formula & space group & experiment & theory & remark & result \\
\hline
AgHg$_{2}$Xe$_{2}$I$_{5}$ & Cm & - & r2SCAN+D4 & - & D$_{calc}$ 5.07 g/cc; E$_{compound}$ − E$_{competing}$ phases 19 meV per atom \\
LiB$_{2}$H$_{7}$ & Cc & - & PBE & - & E$_{f}$ -0.20 eV atom⁻¹ \\
BaPb$_{2}$Cl$_{6}$ & P-62m & - & HSE06 & - & theoretical E$_{gap}$ 4.22 eV \\
Li$_{3}$Cr$_{3}$Te$_{4}$I$_{4}$ & R3m & - & r2SCAN & the magnetic order is undecided & magnetization M 0.64 μB/atom \\
Ti$_{4}$VAlTe$_{2}$ & I4/mcm & - & r2SCAN & - & magnetization M 0.00 μB/atom \\
RbScCr$_{4}$Te$_{8}$ & C2/m & - & r2SCAN & - & atomic volume 28.7 Å^3/atom \\
Ba$_{3}$Al$_{2}$Sn$_{2}$ & Immm & - & r2SCAN & - & E$_{f}$ -0.64 eV atom⁻¹ \\
AcAlCl$_{6}$ & C2 & - & PET-MAD, harmonic, on a structure that the potential relaxed and DFT didn't & - & lowest Γ-point optical phonon frequency from a machine-learned potential (negative if imaginary) 31 1/cm; highest Γ-point phonon frequency without LO-TO splitting (machine-learning potential) 501 1/cm; lowest phonon frequency at cell-doubling wavevectors from a machine-learning potential (negative if imaginary) 15 1/cm; largest imaginary phonon frequency from a machine-learning potential (given as negative, 0 if none) 0 1/cm; highest phonon frequency from a machine-learned interatomic potential 518 1/cm; MLIP-predicted mean phonon wavenumber 171 1/cm \\
CsNaBiSb & P2$_{1}$2$_{1}$2$_{1}$ & - & r2SCAN+rVV10 & - & D$_{calc}$ 4.89 g/cc; E$_{compound}$ − E$_{competing}$ phases 38 meV per atom; cohesive energy 2.28 eV atom⁻¹ \\
Sr2Bi2O2Se3 & C2/m & - & PBE & - & E$_{f}$ -1.52 eV atom⁻¹ \\
Cs$_{2}$CdIBr$_{3}$ & Cc & - & r2SCAN+rVV10 & - & D$_{calc}$ 4.19 g/cc; E$_{compound}$ − E$_{competing}$ phases 35 meV per atom; cohesive energy 2.81 eV atom⁻¹ \\
Y$_{2}$Ti$_{2}$O$_{5}$S$_{2}$ & I4/mmm & - & PBE & - & modulus of elasticity in shear 61 GPa; Young's modulus E 159 GPa \\
YMgSi & Pnma & - & r2SCAN & - & atomic volume 21.6 Å^3/atom \\
LuPaO4 & C2/m & - & r2SCAN & - & D$_{calc}$ 10.30 g/cc; E$_{compound}$ − E$_{competing}$ phases 6 meV per atom; cohesive energy 7.61 eV atom⁻¹ \\
CsAuF$_{6}$ & R-3 & - & r2SCAN+rVV10 & - & magnetization M 0.00 μB/atom \\
SnS$_{2}$ & I-42d & SnS2 (P-3m1): formation enthalpy -167 kJ/mol (298 K) & r2SCAN & - & E$_{f}$ -0.41 eV atom⁻¹ \\